First-principles data

[PBEsol+D3(BJ)] rhombohedral ordered MgS0.5Se0.5 (space group R3m), Cd_{Mg} center (next to 3 S and 1 Se), 1 out of 14: calculated maximum bandgap in the neighbourhood of the Fermi energy = 2.607 eV, calculated E_gap (HOMO-LUMO) = 2.607 eV
[optB86b-vdW] hexagonal PtAu (space group P-6m2): D(E) averaged from about 0.4 eV below to about 0.4 eV above E_F = 0.583 states/eV per atom
[MACE-MPA-0 (machine-learned potential)] CoCu3 (space group C2/c): enthalpy of formation = 0.12 eV atom⁻¹
[HSE06] monoclinic ordered Mg0.75Cd0.25F2 (space group P2/m), neutral V_{F} center (site 4 of 4), supercell of 24 atoms: calculated maximum bandgap in the neighbourhood of the Fermi energy = 5.033 eV, calculated E_gap (HOMO-LUMO) = 0.000 eV
[r2SCAN] scheelite zirconium germanate(001) surface, 10.5-Å-thick slab: EA = 3.39 eV
[PBE] trigonal ordered CdS0.5Se0.5(11-20) surface (space group P3m1), 4.2-Å-thick slab: ionisation energy = 5.98 eV
[RPBE] Nb3Se2S4 (space group P1): calculated E_g = 0.00 eV
[HSE06@PBE] AlB2N3 (space group Cm), (010) surface, 4.0 Å film: EA = 3.76 eV
[PBEsol] HfTi5N6 (space group P-3m1): unit-cell edge length a = 3.014 angstrom, unit cell dimension c = 14.73 angstrom
[PBE+D3(BJ)] rhombohedral Cd2Hg2SeTe3(11-20) surface (space group R3m), 6.9-Å-thick slab: ionisation energy = 5.13 eV
[r2SCAN+rVV10] orthorhombic TiAlAs(010) surface (space group Fdd2), 6.7-Å-thick slab: D(E) averaged from about 0.2 eV below to about 0.2 eV above E_F = 0.812 states/eV per atom
[PBEsol] rhombohedral molybdenum disulfide, 2D form, number of layers: 3 (remark: doubtful): EA = 4.45 eV; vs experiment: MoS2 (P63/mmc): electron affinity = 4 eV
[LDA] Ti3Cu2Al (space group Pmmn), (010) surface, 12.5 Å film: avg. NN distance r_NN = 2.543 angstrom, slab thickness between the outermost nuclei = 11.20 angstrom, shortest interatomic contact = 2.424 angstrom
[optB88-vdW] cubic PdSi (palladium monosilicide) (space group P2_13) (remark: doubtful: it includes the strain energy of another functional's geometry): enthalpy of formation = -0.20 eV atom⁻¹; vs experiment: PdSi (Pnma): formation enthalpy = -54 kJ/mol
[PET-OMat-S (machine-learned potential)] rhombohedral ordered AlP0.5As0.5 (space group R3m), neutral P_{Al} center (next to 3 As and 1 P), 28 atoms per supercell, pure elements as reference: defect formation energy = 2.68 eV
[PET-MAD-S 1.6 (machine-learned potential)] orthorhombic ZrTiNbN3 (space group Imm2): lowest q = 0 optical phonon frequency ν_opt (minus sign if imaginary) = 29.88 cm-1